Computed values

crystal	space group	theory	result
monoclinic ZnZr<sub>2</sub>Ge<sub>2</sub>	C2/m	DFT (r2SCAN)	electrons per atom (filled shells, Ge 4p) 3.2; band centre from the Fermi level (filled shells, Ge 4p) -3.73 eV
Sr3Cu2Sn7	Cmmm	DFT (r2SCAN)	states at the Fermi level per eV per atom of its element (Sr 4d) 0.33; states at the Fermi level per eV per atom of its element (Cu 3d) 0.098; states at the Fermi level per eV per atom of its element (Sn 5s) 0.058; states at the Fermi level per eV per atom of its element (Sn 5p) 0.36
Mg3Ag2Zn2Ga4	P-3m1	DFT (r2SCAN)	states at the Fermi level 0.30 per eV per atom
orthorhombic OsLu<sub>3</sub>	Pnma	DFT (r2SCAN)	elastic constant (C44) 32.8 GPa; elastic constant (C55) 47.1 GPa; elastic constant (C66) 46.3 GPa